Computed values

hexagonal As3 Co6 Mg1 P1 (P-6m2) by r2SCAN -> phosphorus 3p occupation number per atom 3.7, normalized first moment of the occupied P 3p projected density of states about EF -5.93 eV
orthorhombic Br3 Cl1 S1 (Pmn2₁) by r2SCAN+rVV10 -> Cl quadrupolar coupling magnitude 78.2 MHz, highest Cl NQR frequency 39.1 MHz
cubic Hf1 Ir1 O6 Sr2 (Fm-3m) by HSE06 -> largest unsigned sphere-projected magnetic moment among iridium sites 0.51 Bohr magnetons
orthorhombic In5 Te1 (Cmmm) by r2SCAN -> average Bader volume of In 27.1 Å^3, average Bader volume of Te 35.3 Å^3
tetragonal Mg1 Ni15 Sn4 (P4/mmm) by r2SCAN -> net spin moment with SOC 2.34 μB per formula unit
tetragonal Pt1 Ru1 Y2 (P4/mmm) by r2SCAN -> interband imaginary permittivity ε″ at 3 eV 9.6, interband imaginary permittivity ε″ at 5 eV 8.9
orthorhombic Dy1 Ge2 Pt1 (Immm) by r2SCAN -> CIELAB lightness 75, colour parameter a* 0.00, b* 1, chroma (C*ab) 1
tetragonal I4 Rb1 Sn1 Tl1 (I4mm) by r2SCAN+rVV10 shifted to the HSE06 gap -> static refractive index n(0) 2.55, ion-clamped dielectric constant 6.51, index of refraction at 589 nm 2.61, birefringence in the long-wavelength limit 0.358, birefringence (λ = 589 nm) 0.117, direct absorption edge (α = 1 μm⁻¹) 1.14 eV
BaGe3Se4 (Pm) by r2SCAN+rVV10 -> conduction-band effective mass along b 0.19 m_e, effective mass mn* for electrons 4° away from the a axis 0.26 m_e, electron effective mass me* at 4° from the (001) normal 5.0 m_e
cubic Eu1 Zn1 (Pm-3m) by r2SCAN -> relative change in magnetic moment per unit volumetric strain, (dM/M)/(dV/V) 0.05, hydrostatic bulk modulus 37.1 GPa
rhombohedral Ba2 Rh1 Zn1 (R3m) by r2SCAN+rVV10 -> interband imaginary permittivity ε″ at 0.5 eV 43, interband imaginary permittivity ε″ at 0.75 eV 20, interband imaginary permittivity ε″ at 1 eV 21, interband imaginary permittivity ε″ at 1.25 eV 18, interband imaginary permittivity ε″ at 1.5 eV 15, interband imaginary permittivity ε″ at 2 eV 12
triclinic Mo1 Nb2 Ta2 Ti4 (P-1) by r2SCAN -> ħω_p (intraband, unscreened) 3.92 eV, lowest unscreened intraband plasma energy over electric-field directions 3.62 eV, lowest bulk plasmon energy 9.99 eV, localized surface plasmon resonance quality factor −ε1/ε2 at 633 nm 0.24, solar absorptance αs (opaque) 36 %, visible light transmission (VLT) through a 10 nm film 27 %